Task: estimate the r2SCAN result for a Ga atom (bonded to 5 O; 3.58 Å from the defect) at an O vacancy with one H 2.5 Å away (charge -1; as H on metal; the missing O was bonded to 3 In; the metals nearest to the vacant site are In at 1.9 Å, In at 2.2 Å, In at 2.4 Å, In at 2.5 Å and Ga at 3.6 Å) in a-InGaZnO (In:Ga:Zn = 5:1:6) (remark: such values missed their lab check; a learned potential made the glass; it may ionize in a larger cell; metals trap two of the electrons, and in HSE06 such forms are almost never as stable as charge +1; includes a lasting rearrangement of the glass).
Answer: C_Q(⁷¹Ga) -25.4 MHz and quadrupole asymmetry parameter η 0.30

Q: What does r2SCAN give for SiO2 [P42/mnm, No. 136] (rutile type, tensile loading in the [001] direction, transverse and shear stresses relaxed)?
A: The stored elastic energy at 1% elongation is 1.5 meV/atom, the stored elastic energy at 2.5% elongation is 9.2 meV/atom, the stored elastic energy at 5% elongation is 34.6 meV/atom, the stored elastic energy at 7.5% elongation is 73.2 meV/atom, the stored elastic energy at 10% elongation is 122.2 meV/atom and the stored elastic energy at 12.5% elongation is 179.4 meV/atom.

Task: estimate the ωB97M-V//r2SCAN+rVV10 result for CoCp(CO)2 adsorbed on aminated monoclinic HfO2(001), with 3.8 bridging NH2 and 3.8 bridging OH per nm² (coverage 0.95 per nm², reacted: CoC7H7NO2 (with NH2 from the surface, on Hf)) (remark: not checked against measurements; the surface is metastable, as it has a lower form; other products may be lower).
Answer: energy change on reactive adsorption of the gas-phase molecule (negative if exothermic) -0.75 eV

Q: What does PBEsol give for Mn incorporated on the Zn sublattice in ZnInGaO4 [R3m, No. 160] (ordered model, q = +3, spin moment 2 μB) (remark: its small supercell probably lowers the symmetry)?
A: The d(Mn–O) for the 5th nearest O atom is 2.21 angstrom and the bond-stretching force constant k between Mn and its 5th closest O atom is -1.8 eV/Å².

Task: estimate the r2SCAN+rVV10 result for single Nb atom on Te-deficient freestanding monolayer 1H-MoTe2, one Te atom removed from the top surface (adsorption from the upper side, relaxed) (remark: this method missed its lab check).
Answer: height relative to the layer mid-plane (negative below) 1.85 angstrom

Q: What does HSE06-D3(BJ)//r2SCAN+rVV10 give for the etch step (*Ge)SiBr3 + HF(g) → *GeH + SiBr3F(g) (HF breaking the last Si-Ge back bond) on slab of Ge(111) whose top-layer atoms are each capped with one H (1.25 nm² slab model) (remark: r2SCAN+rVV10 missed its lab check on barriers)?
A: The ΔE‡ relative to the adsorbed reactants is 2.07 eV, the barrier height relative to the separated reactants is 1.87 eV and the Ea,rev (from adsorbed products) is 2.54 eV.

Task: estimate the r2SCAN result for (001) cleavage through a layer of substitutional Hf on Mo sites in MoSi2 [I4/mmm, No. 139] (C11b structure, 2.44 Hf per nm² or 1 per 4 primitive cells of the plane, neutral cell, cut between atomic planes 1.33 Å apart, with Si outermost on both sides, with Hf in the crystal before cleaving).
Answer: Hf Bader charge 1.25 e, d_min(Hf-Si) 2.668 angstrom and out-of-plane expansion at the sheet 0.10 angstrom

Task: estimate the r2SCAN+rVV10 result for tin-doped HfO2 in the polar Pca2_1 phase, Sn on 6.25% of cation sites (film orientation (111), -2% biaxial strain, Hf30Sn2O64 simulation cell, one quasi-random structure).
Answer: mean bond distance of Sn to its bonded neighbours 2.108 angstrom

Task: estimate the rev-vdW-DF2 result for CH4 adsorbed on the Si-terminated (10-12) face of NbSi2 after preadsorption of 7.8 CH3 species per nm² (lateral cell area: 1.53 nm²) (remark: the surface itself rearranges; may include a further rebuilding of the surface).
Answer: adsorbate net charge from Bader charge analysis 0.00 e, adsorption-induced work function change -0.01 eV and harmonic ν_max of the adsorbate 3056 cm⁻¹

Q: What does HSE06 give for B incorporated on the O sublattice in ferroelectric LiNbO3 [R3c, No. 161] (using elemental reference phases for the atomic chemical potentials) (remark: an unsure finite-size correction; not checked against measurements)?
A: The E_form (EF at midgap) is -1.19 eV.

Q: What does r2SCAN give for Ti incorporated on the Zn sublattice in zinc-blende ZnS (μ_tot(q = +2) = 0 μB, μ_tot(q = +1) = 1 μB) (remark: such values missed their lab check)?
A: The free-to-bound emission linewidth at 0 K (electron capture in charge state +2) is 0.27 eV.

Q: What does r2SCAN+rVV10 give for an α-In2Se3-type monolayer of In2SeTe2 (Te-In-Se-In-Te from the bottom) (second-lowest form kept from a search in a 3×1 cell, on the polar form's lattice, space group P1) (remark: not checked against measurements; only roughly relaxed, and may have returned to the polar or another known form)?
A: The ΔE relative to the polar phase is 51.00 meV per 5-atom cell, the unsigned electrostatic potential step across it is 0.47 V and the thickness d (outermost atomic plane to outermost atomic plane) is 6.98 angstrom.

Task: estimate the DD-PBE0 on HSE06 geometries result for Hg incorporated on the In sublattice in bixbyite In2O3 [Ia-3, No. 206] (charge 0, spin 1/2, on the In site with 6 O at a mean 2.19 Å, about C2 symmetry, nucleus: In with 6 O at 2.16 to 2.19 Å, 2.19 Å from the atom with the most spin, mean of 2 alike).
Answer: e²Qq/h of ¹¹⁵In 159 MHz and ∫(ρ↑ − ρ↓) dV over the atom's Voronoi cell 0.000 electrons

Task: estimate the r2SCAN ΔSCF result for the O atom (of those within 4 Å) whose 1s level changes most at an O vacancy (charge 0) in a-InGaZnO (In:Ga:Zn = 1:4:1) (remark: not checked against measurements; a learned potential made the glass; some sites may ionize in a larger cell; some sites include a lasting rearrangement of the glass).
Answer: O 1s ⟨ΔEb⟩ over the 3 sites with bonds to 1 In, 1 Ga and 1 Zn (zero at the mean O binding energy of the film without defects) -0.65 eV

Q: What does rev-vdW-DF2 give for an ordered monolayer of the phosphonic acid C12H11O3P (R-PO(OH)2 → RPO3H* + ½ H2, R = biphenyl-4-yl) on bare Au(111) surface (molecular coverage 3.92 nm⁻², 2 per periodic cell) (remark: not checked against measurements; without the herringbone reconstruction)?
A: The grafting energy per molecule from the vapour onto the ungrafted surface (favourable when negative) is -1.01 eV, the energy change per unit area on reaction of the gas with the uncoated surface (negative if energy is released) is -4.0 eV/nm² and the substrate workfunction (WF) before SAM deposition is 5.49 eV.

Task: estimate the binary-encounter-Bethe (BEB) theory on G0W0 levels//ωB97X-D3(BJ) result for gaseous RhI(CO)3 (name: tricarbonyliodorhodium) (remark: not checked against measurements).
Answer: total cross section for ionization by electron impact at 70 eV 20.1 Å², total cross section for ionization by electron impact at 100 eV 19.7 Å², total cross section for ionization by electron impact at 200 eV 16.0 Å², total cross section for ionization by electron impact at 500 eV 9.62 Å² and total cross section for ionization by electron impact at 1000 eV 5.90 Å²

Q: What does G0W0@ωB97X-D3(BJ)//ωB97X-D3(BJ) give for gaseous V(OiPr)3 (name: triisopropoxovanadium) (remark: not checked against measurements)?
A: The binding energy of occupied level 7, counted from the highest, with levels of like energy grouped is 10.8 eV, the binding energy of occupied level 8, counted from the highest, with levels of like energy grouped is 12.6 eV, the binding energy of occupied level 9, counted from the highest, with levels of like energy grouped is 12.9 eV, the binding energy of occupied level 10, counted from the highest, with levels of like energy grouped is 13.1 eV, the binding energy of occupied level 11, counted from the highest, with levels of like energy grouped is 13.4 eV and the binding energy of occupied level 12, counted from the highest, with levels of like energy grouped is 13.8 eV.

Task: estimate the PBEsol with a finer k-mesh on r2SCAN+rVV10 geometries result for a short-circuited Mo(110)/ZrO2(001)/Mo(110) capacitor with a polar Pca2_1 film (8 cation planes thick, bcc Mo strained to fit the film, abrupt single-domain model, polarization counted from cubic fluorite, with 1/2 F added for each outermost cation at its top interface, at the bottom electrode) (remark: the same calculation in r2SCAN+rVV10 missed its lab check; includes any change in the interface's bonding).
Answer: Φn(P away from electrode) − Φn(P toward electrode) -0.02 eV

Q: What does G0W0@ωB97X-D3(BJ)//ωB97X-D3(BJ) give for gaseous SnMe2F (name: fluorodimethyltin) (remark: not checked against measurements)?
A: The binding energy of occupied level 7, counted from the highest, with levels of like energy grouped is 13.4 eV, the binding energy of occupied level 8, counted from the highest, with levels of like energy grouped is 14.5 eV, the binding energy of occupied level 9, counted from the highest, with levels of like energy grouped is 14.7 eV, the binding energy of occupied level 10, counted from the highest, with levels of like energy grouped is 15.7 eV, the binding energy of occupied level 11, counted from the highest, with levels of like energy grouped is 16.1 eV and the binding energy of occupied level 12, counted from the highest, with levels of like energy grouped is 22.5 eV.

Task: estimate the B3LYP-D4/C-PCM result for the first transition state in the aqueous cleavage of the Si-N bond of Si(OH)3-N(CH3)SiH3 (a cluster model of SiCN) by water (3 further explicit waters, in pure water, associative path; at this point: Si-O forms).
Answer: Si–N_LG distance (LG: leaving group) 1.944 angstrom, magnitude of the imaginary vibrational frequency 114 cm⁻¹, silicon–oxygen separation along the forming bond 2.225 angstrom and ∠(incoming group···central atom–leaving group) 173 degrees

Task: estimate the DD-PBE0 on HSE06 geometries result for a defect pair of Zn incorporated on the Al sublattice and a vacant Al site in wurtzite AlN [P63mc, No. 186] (charge 0, spin 1, about Cs symmetry, nucleus: Al with 4 N at 1.87 to 1.88 Å, 3.82 Å from the atom with the most spin, mean of 2 alike) (remark: the ground state is unsure; may be spin-contaminated).
Answer: ²⁷Al quadrupolar coupling constant 3.27 MHz and ∫(ρ↑ − ρ↓) dV over the atom's Voronoi cell 0.001 electrons

Task: estimate the rev-vdW-DF2 result for the reaction Rh(cod)(Cp)* → Rh(cyclo[CCHCHCHCH])(cod)* + H* on Rh(211) precovered with 7.9 O per nm² (1.78 nm² cell, cod: 1,5-cyclooctadiene) (remark: this method missed its lab check on clean surfaces' barriers; the surface itself rearranges; the layer rearranges into a higher form than its reference, and a lower one may exist).
Answer: transition-state energy referenced to the vapour-phase reactant 0.06 eV and difference in gas-referenced transition-state energy between the covered and clean surfaces (covered − clean) 2.76 eV

Task: estimate the HSE06-D3(BJ)//r2SCAN+rVV10 result for the etch step *OH + *OH → *O + H2O(g) (H2O forming from OH and a neighbouring OH; once the site has reacted with 2 HBr) on bare bixbyite Y2O3(111) slab (1.94 nm² slab model) (remark: not checked against measurements; other bonds change too; the initial surface may have a lower form).
Answer: reaction energy (to the separated products, at the best site found) 3.04 eV

Q: What does rev-vdW-DF2 give for the dissociation of adsorbed CCC to adsorbed C2 and C on the Ru(10-15) surface with atomic oxygen preadsorbed at a coverage of 14.8 nm⁻² (lateral cell area: 1.35 nm²) (remark: not checked against measurements; the surface itself rearranges; the layer rearranges into a higher form than its reference, and a lower one may exist; the search may have missed a lower arrangement of the layer)?
A: The surface reaction energy ΔE, each adsorbate in its own cell is -0.55 eV.